* Ba2 Cd1 O3 in C2/c, No. 15, in the unit cell of Ba₂ZnO₃: DD-RSH-CAM computed minimum direct energy gap 4.854 eV
* Ge2 Sn1 in Pnnm, No. 58: PET-OMat-S (machine-learned potential) (remark: doubtful: it relaxed to a cell whose proportions differ from the given one's by over 8%) lowest optical-branch frequency at the BZ center (negative for an imaginary mode) 19.88 1/cm
* ordered Ta₀.₅Nb₀.₅Mo in C2/m, No. 12: BEEF-vdW formation enthalpy -0.09 eV atom⁻¹
* In3 Sb1 Se2 in Immm, No. 71, at p = 0.5 GPa: AM05 mean atomic volume 25.3 Å^3/atom
* In1 K1 Mg2 S4 in I-42m, No. 121: PBEsol Voigt–Reuss–Hill shear modulus 11.84 GPa, Hill-averaged Young's modulus 31.82 GPa, elastic stiffness constant C11 91.89 GPa, elastic stiffness constant C12 42.59 GPa, elastic stiffness constant C13 34.39 GPa
* B1 Hf1 Ni2 Rh3 Ti2 in Amm2, No. 38: r2SCAN formation enthalpy -0.76 eV atom⁻¹
* S5 Se1 Sn3 in P3m1, No. 156, -0.75% (0001) biaxial strain: r²SCAN+D3(BJ) strain along the (0001) plane normal 0.568 %
* Mn1 Ni2 Pt2 in C2/m, No. 12: PBEsol+DMFT (remark: not the ground state) highest long-lived on-site d-electron moment in the paramagnetic (PM) phase 3.765 Bohr magnetons, maximum short-time (τ = 0) d-shell moment 3.894 Bohr magnetons
* InGa7P8 in R3m: r2SCAN formation enthalpy -0.49 eV atom⁻¹
* HfNi2Ge in P63/mmc: PBEsol elastic stiffness constant C33 303.5 GPa, elastic stiffness constant C44 88.69 GPa, VRH Poisson's ratio 0.292, polycrystalline P-wave velocity 5.263 km/s, transverse elastic wave velocity in the polycrystal 2.855 km/s, Debye characteristic temperature from elastic data 395.0 K
* B2 RuAl in Pm-3m, No. 221: LDA (remark: without LO-TO splitting) maximum zone-center phonon frequency (no LO-TO splitting) 327 1/cm
* La2NiRhGe6 in Amm2: PBEsol bulk modulus B 106 GPa
* CsTiO6Cl in P312: r2SCAN formation enthalpy -1.05 eV atom⁻¹
* YRu2Ga3 in P6/mmm: OFR2 computed electronic band gap 0.00 eV
* In2Al2AsSb3 in Pmm2: LDA (remark: doubtful) me* 0.04 m0
* Co5 Zr1 in F-43m, No. 216: EAM (force field) polycrystalline P-wave velocity 5.606 km/s, transverse elastic wave velocity in the polycrystal 2.750 km/s, Debye characteristic temperature from elastic data 395.3 K